Calculated properties

r²SCAN run on TiTaGaN (P-6m2) finished: electrons per atom (filled shells, Ti 3d) = 2.7, band centre from the Fermi level (filled shells, Ti 3d) = -2.81 eV, electrons per atom (filled shells, Ta 5d) = 3.7, band centre from the Fermi level (filled shells, Ta 5d) = -3.62 eV, electrons per atom (filled shells, Ga 4s) = 1.1, band centre from the Fermi level (filled shells, Ga 4s) = -6.85 eV